Relaxed structures from a DFT study of these cases:
- H2 adsorbed on methylated amorphous SiO2 (a model of SiOCH), with 2.8 Si-CH3 and 1.4 OH per nm², carrying the product of O-H* + Mo(NMe2)4 → O-Mo(NMe2)3* + HNMe2
- the reaction Mo(NMe2)3* + H2 → MoH(NMe2)2* + HNMe2 on methylated amorphous SiO2 (a model of SiOCH), with 2.8 Si-CH3 and 1.4 OH per nm², carrying the product of O-H* + Mo(NMe2)4 → O-Mo(NMe2)3* + HNMe2

They can include metastable forms and reference structures, such as a clean host or a free molecule. Learned potentials proposed many of the starting structures, and made any amorphous part.

A slab (C10H37MoN3O56Si29), relaxed in r2SCAN+rVV10 with the first 34 atoms held:
136
Lattice="12.0481 0 0 -0.1842 12.0409 0 0 0 30" pbc="T T F"
H 6.495 8.504 6
H 1.397 2.37 6.221
H 5.891 4.253 6.189
H 11.44 11.547 6.236
O 0.269 11.59 6.618
O 0.771 2.226 6.933
O 8.161 3.645 7.092
H 10.634 4.226 7.212
Si 6.606 3.958 7.436
Si 6.571 8.685 7.449
Si 0.771 0.764 7.654
O 7.192 10.182 7.744
H 2.94 4.14 7.884
Si 9.444 3.98 8.027
O 5.941 2.668 8.148
O 7.549 7.546 8.092
O 5.076 8.57 8.086
O 2.237 0.405 8.21
O 6.488 5.182 8.481
O 9.145 0.083 8.704
O 11.695 0.874 8.784
O 9.067 5.368 8.81
O 3.884 10.753 8.875
O 9.703 2.679 8.951
Si 7.654 6.183 8.968
Si 7.948 10.878 9
Si 3.326 0.06 9.346
Si 10.2 1.178 9.301
Si 4.285 9.267 9.312
O 8.806 9.659 9.647
O 2.968 8.441 9.835
O 6.863 11.426 10.101
O 5.329 9.28 10.562
O 2.308 11.819 10.685
Si 3.016 4.298 9.33
O 3.011 5.893 9.466
O 4.472 1.164 9.661
Si 5.366 2.515 9.67
O 4.385 3.747 9.989
O 1.804 3.597 10.15
O 7.307 6.462 10.517
Si 2.848 7.023 10.578
O 6.531 2.625 10.813
O 10.322 1.087 10.902
Si 9.202 9.483 11.213
O 1.405 6.791 11.284
O 11.725 3.263 11.529
O 10.678 10.031 11.485
O 4.135 7.03 11.581
Si 1.295 3.314 11.664
O 9.02 7.968 11.72
Si 7.093 11.468 11.714
Si 10.461 2.339 11.92
O 9.034 3.162 11.857
Si 4.969 8.398 11.916
Si 7.578 2.413 12.037
Si 7.676 7.091 11.952
Si 2.002 0.294 12.133
O 7.933 0.847 12.063
O 8.171 10.348 12.097
O 1.966 1.929 12.214
O 0.313 11.834 12.334
O 6.408 7.961 12.517
O 1.681 4.574 12.642
Si 1.153 6.121 12.747
O 5.863 11.269 12.744
Si 11.422 10.617 12.795
O 3.975 9.246 12.865
O 8.005 5.965 13.038
O 11.691 6.123 13.35
O 0.26 9.364 13.303
O 2.736 11.614 13.26
O 10.747 1.837 13.409
O 7.077 2.756 13.542
O 1.92 7.173 13.738
H 9.224 3.878 13.77
O 10.388 11.255 13.881
Si 3.354 10.276 13.953
Si 1.127 8.481 14.347
Si 5.965 11.247 14.407
Si 10.341 0.723 14.515
O 9.163 4.281 14.646
Si 8.498 5.773 14.579
H 7.082 9.119 14.685
H 8.282 10.405 14.741
O 8.778 1.008 14.845
O 6.224 0.726 14.935
Si 7.384 1.859 14.91
Si 11.3 6.466 14.93
O 2.267 9.492 14.882
O 4.533 10.707 14.947
O 9.711 6.806 14.966
C 7.276 10.129 15.048
H 6.221 5.486 15.427
O 0.061 7.838 15.385
H 11.479 4.138 15.726
C 7.096 6.063 15.729
H 6.825 7.121 15.705
O 11.248 0.919 15.8
H 3.083 0.966 15.942
H 0.887 5.089 16.084
C 11.843 5.113 16.051
H 7.225 10.117 16.14
C 7.225 2.77 16.496
H 6.328 3.389 16.514
H 2.399 11.443 16.62
H 8.092 3.387 16.718
H 7.347 5.807 16.758
C 2.813 0.437 16.866
H 2.219 3.014 16.933
H 10.417 9.102 16.887
H 11.49 5.291 17.07
H 7.118 2.018 17.282
H 9.747 10.666 17.341
Mo 11.954 0.33 17.51
H 3.696 0.453 17.519
N 1.668 1.058 17.517
C 10.471 9.894 17.642
H 0.819 8.649 17.682
N 11.81 10.466 17.717
C 1.947 2.454 17.837
H 1.071 2.923 18.285
C 0.735 9.558 18.289
H 1.712 10.039 18.331
H 9.285 0.894 18.513
H 2.788 2.532 18.539
H 10.141 9.487 18.608
N 11.267 1.057 19.174
H 0.45 9.255 19.307
C 9.839 1.116 19.429
H 9.538 2.12 19.759
H 9.527 0.406 20.21
H 1.047 1.231 20.188
C -0.02 1.294 20.391
H 11.81 2.29 20.802
H 11.782 0.561 21.172

A slab (C10H39MoN3O56Si29), relaxed in r2SCAN+rVV10 with the first 34 atoms held:
138
Lattice="12.0481 0 0 -0.1842 12.0409 0 0 0 30" pbc="T T F"
H 6.495 8.504 6
H 1.397 2.37 6.221
H 5.891 4.253 6.189
H 11.44 11.547 6.236
O 0.269 11.59 6.618
O 0.771 2.226 6.933
O 8.161 3.645 7.092
H 10.634 4.226 7.212
Si 6.606 3.958 7.436
Si 6.571 8.685 7.449
Si 0.771 0.764 7.654
O 7.192 10.182 7.744
H 2.94 4.14 7.884
Si 9.444 3.98 8.027
O 5.941 2.668 8.148
O 7.549 7.546 8.092
O 5.076 8.57 8.086
O 2.237 0.405 8.21
O 6.488 5.182 8.481
O 9.145 0.083 8.704
O 11.695 0.874 8.784
O 9.067 5.368 8.81
O 3.884 10.753 8.875
O 9.703 2.679 8.951
Si 7.654 6.183 8.968
Si 7.948 10.878 9
Si 3.326 0.06 9.346
Si 10.2 1.178 9.301
Si 4.285 9.267 9.312
O 8.806 9.659 9.647
O 2.968 8.441 9.835
O 6.863 11.426 10.101
O 5.329 9.28 10.562
O 2.308 11.819 10.685
Si 3.019 4.299 9.333
O 3.027 5.895 9.467
O 4.476 1.162 9.663
Si 5.372 2.511 9.673
O 4.385 3.74 9.993
O 1.801 3.617 10.162
O 7.299 6.469 10.512
Si 2.854 7.023 10.579
O 6.541 2.622 10.816
O 10.324 1.081 10.904
Si 9.206 9.476 11.208
O 1.411 6.788 11.284
O 10.687 10.024 11.447
O 11.728 3.243 11.555
O 4.135 7.035 11.588
Si 1.297 3.319 11.675
O 9.021 7.962 11.719
Si 7.097 11.46 11.714
Si 10.472 2.31 11.95
O 9.05 3.143 11.885
Si 7.671 7.092 11.947
Si 4.969 8.404 11.918
Si 7.587 2.404 12.044
Si 2.005 0.304 12.129
O 7.938 0.838 12.068
O 8.176 10.34 12.093
O 1.983 1.939 12.217
O 0.309 11.857 12.319
O 6.409 7.968 12.518
O 1.665 4.579 12.662
Si 1.143 6.129 12.747
O 5.868 11.26 12.745
Si 11.432 10.617 12.751
O 3.976 9.257 12.862
O 7.983 5.95 13.022
O 0.311 9.379 13.224
O 11.672 6.159 13.327
O 2.738 11.632 13.26
O 10.768 1.799 13.439
O 7.086 2.744 13.55
O 1.912 7.173 13.745
H 9.222 3.887 13.783
O 10.373 11.216 13.832
Si 3.357 10.292 13.947
Si 1.129 8.506 14.312
Si 5.975 11.235 14.408
Si 10.352 0.659 14.527
Si 8.477 5.786 14.565
O 9.163 4.303 14.654
H 7.071 9.099 14.691
H 8.282 10.373 14.726
O 6.244 0.712 14.94
O 8.8 1.005 14.862
Si 7.401 1.849 14.919
Si 11.263 6.545 14.893
O 9.67 6.851 14.919
O 2.266 9.506 14.865
O 4.532 10.716 14.947
C 7.277 10.11 15.046
H 2.942 2.305 15.251
O 0.015 7.923 15.332
H 6.2 5.498 15.414
H 1.324 2.839 15.705
C 7.075 6.074 15.716
H 6.804 7.132 15.693
O 11.272 0.722 15.815
H 11.412 4.26 15.777
C 2.293 2.53 16.108
H 0.853 5.19 16.076
C 11.809 5.236 16.056
H 7.241 10.108 16.138
H 6.319 3.426 16.44
C 7.201 2.787 16.483
H 4.101 0.627 16.683
H 2.733 3.379 16.652
H 8.068 3.392 16.734
H 7.325 5.818 16.746
N 2.139 1.352 16.951
H 11.476 5.474 17.068
H 1.894 10.447 17.135
H 7.039 2.058 17.28
Mo 0.343 0.835 17.402
H 0.643 9.224 17.412
C 3.413 0.909 17.488
H 10.894 3.335 17.86
C 1.161 10.085 17.851
H 3.27 0.05 18.143
H 8.739 0.451 18.101
H 3.893 1.71 18.07
H 9.347 0.878 18.161
N 0.222 11.144 18.196
H 10.638 9.852 18.578
H 1.686 9.733 18.751
C 11.221 3.147 18.883
N 11.837 1.839 18.975
C 11.231 10.626 19.082
H 11.904 3.955 19.189
H 10.564 11.427 19.397
H 10.336 3.205 19.533
H 11.678 10.168 19.975
C 0.194 1.553 20.343
H 0.679 0.58 20.404
H 0.895 2.311 20.718
H 11.373 1.554 21.017

A slab (C10H39MoN3O56Si29), relaxed in r2SCAN+rVV10 with the first 34 atoms held:
138
Lattice="12.0481 0 0 -0.1842 12.0409 0 0 0 30" pbc="T T F"
H 6.495 8.504 6
H 1.397 2.37 6.221
H 5.891 4.253 6.189
H 11.44 11.547 6.236
O 0.269 11.59 6.618
O 0.771 2.226 6.933
O 8.161 3.645 7.092
H 10.634 4.226 7.212
Si 6.606 3.958 7.436
Si 6.571 8.685 7.449
Si 0.771 0.764 7.654
O 7.192 10.182 7.744
H 2.94 4.14 7.884
Si 9.444 3.98 8.027
O 5.941 2.668 8.148
O 7.549 7.546 8.092
O 5.076 8.57 8.086
O 2.237 0.405 8.21
O 6.488 5.182 8.481
O 9.145 0.083 8.704
O 11.695 0.874 8.784
O 9.067 5.368 8.81
O 3.884 10.753 8.875
O 9.703 2.679 8.951
Si 7.654 6.183 8.968
Si 7.948 10.878 9
Si 3.326 0.06 9.346
Si 10.2 1.178 9.301
Si 4.285 9.267 9.312
O 8.806 9.659 9.647
O 2.968 8.441 9.835
O 6.863 11.426 10.101
O 5.329 9.28 10.562
O 2.308 11.819 10.685
Si 3.018 4.299 9.331
O 3.028 5.894 9.462
O 4.474 1.162 9.662
Si 5.369 2.512 9.671
O 4.383 3.741 9.992
O 1.801 3.612 10.158
O 7.308 6.462 10.517
Si 2.855 7.022 10.575
O 6.537 2.623 10.812
O 10.321 1.082 10.904
Si 9.202 9.48 11.211
O 1.409 6.787 11.273
O 11.724 3.249 11.544
O 10.681 10.031 11.461
O 4.135 7.032 11.585
Si 1.292 3.319 11.67
O 9.022 7.966 11.721
Si 7.092 11.464 11.715
Si 10.465 2.321 11.938
O 9.041 3.151 11.873
Si 4.972 8.4 11.917
Si 7.58 2.409 12.04
Si 7.679 7.088 11.953
Si 2.001 0.3 12.129
O 7.932 0.843 12.069
O 8.171 10.344 12.095
O 1.972 1.936 12.218
O 0.308 11.849 12.327
O 6.41 7.96 12.518
O 1.663 4.58 12.655
Si 1.141 6.132 12.737
O 5.861 11.266 12.743
Si 11.423 10.618 12.769
O 3.98 9.254 12.862
O 8.008 5.958 13.035
O 11.671 6.169 13.316
O 0.281 9.374 13.262
O 2.731 11.626 13.262
O 10.754 1.813 13.428
O 7.075 2.758 13.543
O 1.915 7.176 13.731
H 9.231 3.869 13.78
O 10.37 11.235 13.848
Si 3.354 10.285 13.947
Si 1.126 8.493 14.326
Si 5.961 11.247 14.409
Si 10.33 0.683 14.52
Si 8.499 5.768 14.578
O 9.171 4.278 14.653
H 7.057 9.114 14.701
H 8.271 10.385 14.723
O 6.221 0.728 14.93
O 8.778 1.017 14.853
Si 7.38 1.861 14.911
Si 11.297 6.506 14.905
O 2.265 9.499 14.865
O 4.523 10.721 14.948
O 9.703 6.809 14.963
C 7.267 10.127 15.048
H 6.231 5.442 15.434
O 0.042 7.885 15.362
H 1.809 1.526 15.511
H 2.474 3.153 15.492
H 11.54 4.176 15.656
C 7.09 6.05 15.722
H 6.791 7.099 15.672
O 11.243 0.782 15.812
H 0.954 5.128 15.944
C 11.91 5.148 15.979
C 2.352 2.264 16.127
H 7.235 10.131 16.141
H 3.345 1.842 16.336
C 7.192 2.773 16.493
H 6.239 3.303 16.529
H 7.998 3.472 16.689
H 7.344 5.827 16.759
H 11.627 5.298 17.022
H 2.176 11.352 17.013
H 7.18 2.021 17.287
N 1.603 2.559 17.336
H 1.335 9.826 17.342
Mo 0.198 1.216 17.41
H 10.324 3.352 17.577
C 1.62 10.795 17.77
H 2.643 4.281 17.928
N 0.452 11.547 18.205
C 2.345 3.3 18.326
H 3.261 2.779 18.644
C 10.385 3.124 18.64
H 2.301 10.6 18.61
H 11.509 9.762 18.699
N 11.226 1.952 18.854
H 9.368 2.944 19.012
C 11.72 10.746 19.137
H 1.723 3.463 19.206
H 10.78 4.002 19.171
H 10.771 11.228 19.361
H 2.246 0.577 19.949
H 0.212 10.571 20.081
C 11.23 1.608 20.273
H 2.693 0.627 20.543
H 11.959 0.834 20.485
H 10.239 1.27 20.606
H 11.486 2.493 20.871

A slab (C10H37MoN3O56Si29), relaxed in r2SCAN+rVV10 with the first 34 atoms held:
136
Lattice="12.0481 0 0 -0.1842 12.0409 0 0 0 30" pbc="T T F"
H 6.495 8.504 6
H 1.397 2.37 6.221
H 5.891 4.253 6.189
H 11.44 11.547 6.236
O 0.269 11.59 6.618
O 0.771 2.226 6.933
O 8.161 3.645 7.092
H 10.634 4.226 7.212
Si 6.606 3.958 7.436
Si 6.571 8.685 7.449
Si 0.771 0.764 7.654
O 7.192 10.182 7.744
H 2.94 4.14 7.884
Si 9.444 3.98 8.027
O 5.941 2.668 8.148
O 7.549 7.546 8.092
O 5.076 8.57 8.086
O 2.237 0.405 8.21
O 6.488 5.182 8.481
O 9.145 0.083 8.704
O 11.695 0.874 8.784
O 9.067 5.368 8.81
O 3.884 10.753 8.875
O 9.703 2.679 8.951
Si 7.654 6.183 8.968
Si 7.948 10.878 9
Si 3.326 0.06 9.346
Si 10.2 1.178 9.301
Si 4.285 9.267 9.312
O 8.806 9.659 9.647
O 2.968 8.441 9.835
O 6.863 11.426 10.101
O 5.329 9.28 10.562
O 2.308 11.819 10.685
Si 3.018 4.299 9.332
O 3.027 5.894 9.464
O 4.474 1.162 9.662
Si 5.369 2.512 9.671
O 4.384 3.741 9.992
O 1.802 3.612 10.159
O 7.308 6.462 10.517
Si 2.855 7.022 10.576
O 6.537 2.624 10.814
O 10.322 1.083 10.904
Si 9.204 9.479 11.209
O 1.41 6.786 11.277
O 11.725 3.25 11.545
O 10.685 10.027 11.455
O 4.135 7.033 11.586
Si 1.294 3.32 11.671
O 9.023 7.966 11.721
Si 7.094 11.464 11.715
Si 10.466 2.321 11.937
O 9.042 3.151 11.875
Si 4.972 8.401 11.918
Si 7.581 2.409 12.042
Si 7.678 7.089 11.953
Si 2.002 0.3 12.129
O 7.933 0.843 12.068
O 8.175 10.345 12.093
O 1.973 1.936 12.218
O 0.309 11.848 12.327
O 6.411 7.962 12.518
O 1.667 4.579 12.655
Si 1.144 6.131 12.742
O 5.864 11.264 12.745
Si 11.426 10.614 12.764
O 3.982 9.254 12.865
O 8.005 5.959 13.037
O 11.675 6.167 13.321
O 0.286 9.372 13.257
O 2.734 11.627 13.261
O 10.757 1.809 13.427
O 7.078 2.756 13.546
O 1.918 7.176 13.735
H 9.232 3.873 13.772
O 10.368 11.228 13.839
Si 3.355 10.287 13.948
Si 1.128 8.495 14.326
Si 5.964 11.246 14.411
Si 10.33 0.675 14.512
O 9.177 4.279 14.646
Si 8.502 5.768 14.578
H 7.054 9.111 14.707
H 8.272 10.379 14.721
O 8.78 1.009 14.85
O 6.224 0.727 14.934
Si 7.385 1.858 14.914
Si 11.298 6.508 14.909
O 2.266 9.501 14.867
O 4.524 10.723 14.949
O 9.704 6.811 14.962
C 7.268 10.124 15.05
H 1.682 1.596 15.313
H 2.535 3.13 15.39
H 6.238 5.434 15.447
O 0.043 7.888 15.361
H 11.511 4.187 15.695
C 7.097 6.044 15.729
H 6.795 7.092 15.683
O 11.249 0.765 15.801
C 2.331 2.21 15.955
H 0.947 5.113 15.953
C 11.903 5.158 15.995
H 3.278 1.667 16.086
H 7.24 10.131 16.143
C 7.214 2.765 16.5
H 6.264 3.298 16.55
H 8.026 3.459 16.691
H 7.361 5.82 16.763
H 11.633 5.334 17.038
H 2.174 11.268 17.079
N 1.67 2.496 17.219
H 7.208 2.009 17.29
Mo 0.215 1.211 17.384
H 1.246 9.784 17.375
H 10.372 3.389 17.677
C 1.563 10.739 17.814
H 2.976 4.011 17.854
C 2.55 3.063 18.213
N 0.421 11.55 18.207
H 3.391 2.395 18.459
H 11.316 9.847 18.638
C 10.511 3.164 18.734
H 2.2 10.509 18.68
N 11.357 1.99 18.886
H 1.992 3.265 19.127
C 11.61 10.794 19.109
H 9.523 2.993 19.182
H 10.951 4.042 19.23
H 10.705 11.352 19.34
H 0.072 10.542 20.051
C 11.494 1.659 20.302
H 0.178 0.87 20.447
H 10.536 1.346 20.737
H 11.827 2.544 20.86

A slab (C10H37MoN3O56Si29), relaxed in r2SCAN+rVV10 with the first 34 atoms held:
136
Lattice="12.0481 0 0 -0.1842 12.0409 0 0 0 30" pbc="T T F"
H 6.495 8.504 6
H 1.397 2.37 6.221
H 5.891 4.253 6.189
H 11.44 11.547 6.236
O 0.269 11.59 6.618
O 0.771 2.226 6.933
O 8.161 3.645 7.092
H 10.634 4.226 7.212
Si 6.606 3.958 7.436
Si 6.571 8.685 7.449
Si 0.771 0.764 7.654
O 7.192 10.182 7.744
H 2.94 4.14 7.884
Si 9.444 3.98 8.027
O 5.941 2.668 8.148
O 7.549 7.546 8.092
O 5.076 8.57 8.086
O 2.237 0.405 8.21
O 6.488 5.182 8.481
O 9.145 0.083 8.704
O 11.695 0.874 8.784
O 9.067 5.368 8.81
O 3.884 10.753 8.875
O 9.703 2.679 8.951
Si 7.654 6.183 8.968
Si 7.948 10.878 9
Si 3.326 0.06 9.346
Si 10.2 1.178 9.301
Si 4.285 9.267 9.312
O 8.806 9.659 9.647
O 2.968 8.441 9.835
O 6.863 11.426 10.101
O 5.329 9.28 10.562
O 2.308 11.819 10.685
Si 3.015 4.298 9.33
O 3.01 5.893 9.467
O 4.472 1.165 9.661
Si 5.366 2.515 9.67
O 4.385 3.747 9.989
O 1.804 3.598 10.152
O 7.306 6.463 10.516
Si 2.848 7.023 10.579
O 6.532 2.626 10.813
O 10.323 1.088 10.902
Si 9.203 9.482 11.213
O 1.405 6.793 11.288
O 11.725 3.263 11.531
O 10.679 10.031 11.483
O 4.135 7.03 11.581
Si 1.295 3.315 11.666
O 9.02 7.968 11.719
Si 7.094 11.468 11.714
Si 10.462 2.338 11.922
O 9.035 3.162 11.858
Si 4.969 8.399 11.916
Si 7.579 2.413 12.036
Si 7.676 7.092 11.951
Si 2.003 0.294 12.133
O 7.935 0.847 12.062
O 8.172 10.348 12.097
O 1.966 1.929 12.215
O 0.314 11.834 12.334
O 6.408 7.962 12.517
O 1.681 4.575 12.644
O 5.864 11.269 12.744
Si 1.153 6.122 12.75
Si 11.423 10.616 12.793
O 3.975 9.246 12.865
O 8.004 5.964 13.036
O 0.263 9.363 13.3
O 2.738 11.615 13.26
O 10.749 1.834 13.41
O 11.691 6.125 13.353
O 7.078 2.755 13.542
O 1.921 7.174 13.741
H 9.225 3.88 13.767
O 10.388 11.253 13.878
Si 3.354 10.277 13.953
Si 1.127 8.483 14.348
Si 5.967 11.246 14.408
Si 10.342 0.719 14.514
O 9.164 4.283 14.643
Si 8.497 5.774 14.577
H 7.086 9.119 14.684
H 8.283 10.406 14.744
O 8.779 1.007 14.842
O 6.225 0.725 14.936
Si 7.386 1.858 14.91
Si 11.297 6.472 14.932
O 2.266 9.495 14.882
O 4.534 10.706 14.946
O 9.708 6.809 14.962
C 7.277 10.129 15.049
H 6.222 5.481 15.429
O 0.057 7.845 15.385
H 11.472 4.147 15.739
C 7.095 6.062 15.727
H 6.819 7.119 15.7
O 11.246 0.912 15.802
H 3.06 0.99 15.902
H 0.881 5.096 16.092
C 11.837 5.122 16.059
H 7.224 10.116 16.141
C 7.232 2.771 16.495
H 6.334 3.39 16.516
H 2.393 11.469 16.597
H 8.099 3.388 16.714
C 2.807 0.465 16.834
H 7.347 5.811 16.758
H 2.227 3.037 16.906
H 10.428 9.106 16.985
H 11.485 5.306 17.077
H 7.127 2.019 17.281
H 9.759 10.673 17.43
Mo 11.96 0.353 17.517
H 3.702 0.487 17.471
N 1.672 1.086 17.501
H 0.851 8.681 17.687
C 10.497 9.912 17.725
C 1.956 2.483 17.814
N 11.833 10.493 17.752
H 1.084 2.958 18.263
C 0.782 9.592 18.293
H 1.756 10.08 18.301
H 9.293 0.92 18.53
H 2.801 2.561 18.512
H 10.196 9.521 18.707
N 11.279 1.104 19.176
H 0.533 9.291 19.321
C 9.852 1.159 19.438
H 9.547 2.167 19.754
H 9.549 0.46 20.232
H 1.064 1.306 20.176
C -0.004 1.373 20.382
H 11.826 2.378 20.77
H 11.802 0.658 21.182

A slab (C8H32MoN2O56Si29), relaxed in r2SCAN+rVV10 with the first 34 atoms held:
128
Lattice="12.0481 0 0 -0.1842 12.0409 0 0 0 30" pbc="T T F"
H 6.495 8.504 6
H 1.397 2.37 6.221
H 5.891 4.253 6.189
H 11.44 11.547 6.236
O 0.269 11.59 6.618
O 0.771 2.226 6.933
O 8.161 3.645 7.092
H 10.634 4.226 7.212
Si 6.606 3.958 7.436
Si 6.571 8.685 7.449
Si 0.771 0.764 7.654
O 7.192 10.182 7.744
H 2.94 4.14 7.884
Si 9.444 3.98 8.027
O 5.941 2.668 8.148
O 7.549 7.546 8.092
O 5.076 8.57 8.086
O 2.237 0.405 8.21
O 6.488 5.182 8.481
O 9.145 0.083 8.704
O 11.695 0.874 8.784
O 9.067 5.368 8.81
O 3.884 10.753 8.875
O 9.703 2.679 8.951
Si 7.654 6.183 8.968
Si 7.948 10.878 9
Si 3.326 0.06 9.346
Si 10.2 1.178 9.301
Si 4.285 9.267 9.312
O 8.806 9.659 9.647
O 2.968 8.441 9.835
O 6.863 11.426 10.101
O 5.329 9.28 10.562
O 2.308 11.819 10.685
Si 3.02 4.298 9.33
O 3.021 5.893 9.462
O 4.473 1.163 9.662
Si 5.369 2.513 9.671
O 4.387 3.745 9.991
O 1.807 3.602 10.153
O 7.302 6.465 10.514
Si 2.851 7.021 10.575
O 6.535 2.621 10.815
O 10.322 1.086 10.903
Si 9.194 9.482 11.216
O 1.406 6.785 11.277
O 11.727 3.257 11.528
O 10.665 10.041 11.495
O 4.133 7.031 11.583
Si 1.296 3.314 11.665
O 9.018 7.966 11.719
Si 7.087 11.468 11.716
Si 10.466 2.333 11.926
O 9.039 3.156 11.864
Si 7.673 7.089 11.95
Si 4.969 8.398 11.917
Si 7.581 2.409 12.041
Si 1.998 0.296 12.127
O 7.936 0.843 12.065
O 8.159 10.342 12.099
O 1.971 1.93 12.216
O 0.304 11.847 12.323
O 6.408 7.962 12.518
O 1.676 4.573 12.648
Si 1.146 6.121 12.74
O 5.853 11.276 12.743
Si 11.424 10.626 12.794
O 3.98 9.243 12.873
O 7.993 5.955 13.028
O 11.681 6.139 13.329
O 0.281 9.376 13.281
O 2.72 11.602 13.256
O 10.762 1.832 13.415
O 7.081 2.752 13.545
O 1.919 7.172 13.728
H 9.219 3.884 13.754
O 10.418 11.261 13.91
Si 3.35 10.273 13.955
Si 1.125 8.48 14.331
Si 5.96 11.251 14.409
Si 10.355 0.731 14.535
O 9.156 4.279 14.633
Si 8.486 5.769 14.57
H 7.07 9.116 14.677
H 8.269 10.403 14.733
O 6.237 0.727 14.939
O 8.795 1.019 14.854
Si 7.396 1.864 14.919
Si 11.281 6.481 14.911
O 9.693 6.813 14.941
O 2.263 9.488 14.884
O 4.519 10.728 14.949
C 7.264 10.126 15.042
H 2.972 2.689 15.172
H 2.866 0.925 15.33
H 6.215 5.463 15.425
O 0.044 7.855 15.361
H 11.421 4.159 15.729
C 7.083 6.054 15.72
H 6.799 7.108 15.686
O 11.255 0.933 15.834
C 3.008 1.852 15.885
H 0.874 5.063 15.984
C 11.832 5.125 16.019
H 7.221 10.114 16.134
H 4.014 1.831 16.324
C 7.231 2.774 16.503
H 6.32 3.373 16.531
H 8.085 3.41 16.718
H 7.338 5.812 16.752
N 1.985 1.991 16.916
Mo 0.613 0.69 17.141
H 2.464 4.048 17.087
H 11.552 5.324 17.056
H 7.153 2.02 17.29
H 0.984 9.235 17.278
H 3.283 10.272 17.544
H 11.631 10.277 17.556
C 2.241 3.18 17.721
N 1.44 11.245 17.748
C 0.609 10.062 17.887
H 3.37 11.981 18.022
C 2.815 11.054 18.152
H 3.116 3.018 18.365
H 1.383 3.4 18.351
H 0.178 1.308 18.657
H 0.562 9.739 18.933
H 2.869 10.751 19.205
